Simulation summary

HSE06 gives CuNiO2 (C2/m) a magnitude of the largest Ni magnetic moment within atomic spheres of 1.68 Bohr magnetons and a magnitude of the largest Cu magnetic moment within atomic spheres of 0.69 Bohr magnetons.
r2SCAN gives tetragonal Cu2LaZr (P4/mmm) a Zr quadrupolar coupling magnitude of 32.5 MHz, a position of the highest-frequency peak in the zirconium NQR spectrum of 9.76 MHz, a copper electric field gradient (V_zz) of -2.02 ×10²¹ V/m², an asymmetry parameter of the electric field gradient at Cu of 0.00, a Cu quadrupolar coupling magnitude of 10.7 MHz and a position of the highest-frequency peak in the copper NQR spectrum of 5.37 MHz.
r2SCAN predicts that monoclinic AuLaSi3 (P2/m) has a free-carrier plasma frequency of 2.66 eV, a v_F,rms of 4.77 ×10⁵ m/s, a ρλ of 36.6 ×10⁻¹⁶ Ω m², a minimum plasma frequency of 1.79 eV, a maximum Drude plasma frequency of 3.26 eV and a best-axis ρλ of 24.3 ×10⁻¹⁶ Ω m².
r2SCAN+rVV10 predicts that triclinic C19H14Au2Cl2NP (P-1) has a ΔE_hull of 233 meV per atom, an atomisation energy per atom of 5.07 eV atom⁻¹, a crystal density of 2.69 g/cm^3 and a formation energy with SOC of -0.002 eV atom⁻¹.
r2SCAN predicts that Mn2Co4GaAl (P4/mmm) has a modulus of rigidity (G) of 109 GPa, a Young's modulus of elasticity of 275 GPa, a Poisson's coefficient ν of 0.26, a crystal density of 8.06 g/cm^3, a hydrostatic bulk modulus of 194 GPa and a universal anisotropy index A^U of 1.3.
r2SCAN predicts that HfMnGa2 (P4/mmm) has an electronic density of states at the Fermi level N(E_F) of 0.36 per eV per atom.
r2SCAN predicts that Ba4Pd3Cu (Pmm2) has a L* of 71, a CIE 1976 a* coordinate of -1, a CIELAB b* of 2 and a CIELAB chroma C* of 2.
r2SCAN + spin-orbit coupling gives cubic FeSnV6 (Pm-3) a MCA constant of 0.26 MJ/m³ and a magnetic anisotropy energy (MAE) of 0.060 meV per magnetic atom.
r2SCAN gives hexagonal Ir3TaY2 (P6_3/mmc) an yttrium 4d density of states at the Fermi energy per eV per yttrium atom of 0.53, a tantalum 5d density of states at the Fermi energy per eV per tantalum atom of 0.81 and an iridium 5d density of states at the Fermi energy per eV per iridium atom of 0.41.
r2SCAN predicts that tetragonal HfMg2Rh4Ti (P4/mmm) has a hafnium electric field gradient (V_zz) of 0.24 ×10²¹ V/m², an asymmetry parameter of the electric field gradient at Hf of 0.00, a Hf quadrupolar coupling magnitude of 19.5 MHz, a position of the highest-frequency peak in the hafnium NQR spectrum of 4.17 MHz, a titanium electric field gradient (V_zz) of -0.12 ×10²¹ V/m² and an asymmetry parameter of the electric field gradient at Ti of 0.00.
r2SCAN+rVV10 predicts that MgHg3S4 (P-43m) has a d_NN(Mg–S) of 2.45 Å and a d_NN(Hg–S) of 2.55 Å.
r2SCAN predicts that tetragonal CFeGaY2 (P4/mmm) has a total magnetic moment per atom of 0.00 μB/atom.
r2SCAN+rVV10 gives monoclinic C4H6O4Zn (P2_1/c) a ΔE_f of -0.76 eV atom⁻¹.
HSE06 gives tetragonal La2MnO2Se2 (P-4m2) a calculated minimum direct band gap of 3.32 eV.
r2SCAN gives tetragonal AgBa2LiO4 (P4/mmm) an average volume per atom of 16.0 Å³/atom.
r2SCAN predicts that rhombohedral Pd3SbSr2 (R-3m) has a strontium 4d density of states at the Fermi energy per eV per strontium atom of 0.38, a palladium 4d density of states at the Fermi energy per eV per palladium atom of 0.19, an antimony 5s density of states at the Fermi energy per eV per antimony atom of 0.079 and an antimony 5p density of states at the Fermi energy per eV per antimony atom of 0.24.